Calculated properties

compound, space group, system, functional, density of states within about 0.2 eV of the Fermi level [states/eV per atom]
TaWMo2, P4/mmm, "(110) surface, 9.0 Å film", v2-sregTM, 0.771